Crystal, System, Method, Remark, Bader atomic charge q(Ni) in the electronic ground state [e], "QTAIM charge of Ni in the presence of the core hole, including the hole's charge [e]"
clean NiSi(010) surface (indexed in Pnma with b as the shortest axis), "surface Ni atom (bonded to 5 Si, and to Ga of the adsorbate; 0.1 Å below the adsorbate-free surface's top heavy atom) beside reacted GaEt3 (split into C2H5Ga (on Ni) and 2 × C2H5 (on Si)), areal coverage of 0.89 per square nanometer", r²SCAN on r²SCAN+rVV10 geometries, "the thin slab distorts; the surface is metastable, as it has a lower form; other products may be lower", -0.41, -0.06